DFT results

At the HSE level, an As-vacancy defect near the Al2O3–In0.5Ga0.5As(001) (cation-terminated) interface (in In0.5Ga0.5As, 1.9 Å from Al2O3/In0.5Ga0.5As interface 2, lower cation-terminated In0.5Ga0.5As(001) face, site coordinated by 2 Ga and 2 In) (remark: one site in one model; one charge is only metastable; the defect moves or rebonds away from this site; includes a wider rearrangement of the stack; this method missed its lab check; includes rebonding) shows a vertical level above valence band of In0.5Ga0.5As (charge -2 to -3) of 1.37 eV, a relaxation energy after the vertical transition (charge -2 to -3) of 0.54 eV, a vertical level above valence band of In0.5Ga0.5As (charge -3 to -2) of 0.45 eV, a relaxation energy after the vertical transition (charge -3 to -2) of 0.39 eV and a mass-weighted displacement ΔQ between the charge states (-2/-3) of 38.5 amu^½ Å.